{"compound": "gaseous Mo(NH2)3", "system": "name: triamidomolybdenum", "method": "ωB97X-D3(BJ)", "distance from central Mo to ligand N [Å]": 1.959, "θ(N–Mo–N) [degrees]": 120}